Calculations on hexagonal CoPd2InSb (cobalt palladium indium antimonide) [#187] with PET-OMat-S (machine-learned potential) yield a bulk modulus of 119 GPa. Calculations on rhombohedral Mo3W3Si2 (molybdenum tungsten silicide) [#148] ((2,2) superlattice) with PET-OMat-S (machine-learned potential) yield a bulk modulus of 263 GPa. Calculations on orthorhombic Cu-Ni-Ag compound Cu4NiAg [#38] with EAM (force field) yield a bulk modulus of 111 GPa. With PET-OMAD-S (machine-learned potential), we obtain for BaSrMg2Si2 [P4mm] a bulk modulus of 38 GPa. With PET-OMat-S (machine-learned potential), we obtain for hexagonal Co2Cr2SiGe [#187] ((1,1) superlattice) a bulk modulus of 193 GPa. With DFT-HSE06, we obtain for hexagonal KBaSb (potassium barium antimonide) [#194] a bulk modulus of 24 GPa. With DFT-PBEsol, we obtain for tetragonal YGaSi2 (yttrium gallium silicide) [#123] a bulk modulus of 88 GPa. Calculations on orthorhombic VWB4 (vanadium tungsten boride) [#51] ((2,2) superlattice) with DFT-PBEsol yield a bulk modulus of 320 GPa. With DFT-r2SCAN, we obtain for cubic Mn-Rh-Co-Ga compound MnRhCoGa [#216] a bulk modulus of 171 GPa. Calculations on tetragonal AlGaTe2 (aluminum gallium telluride) [#129] ((2,2) superlattice) with DFT-PBEsol yield a bulk modulus of 57 GPa. With SevenNet-l3i5 (machine-learned potential), we obtain for Rh2CoPt3 [Cmmm] a bulk modulus of 252 GPa. With PET-OMat-S (machine-learned potential), we obtain for tetragonal Mn-Ni-Cu compound MnNi4Cu3 [#123] a bulk modulus of 126 GPa.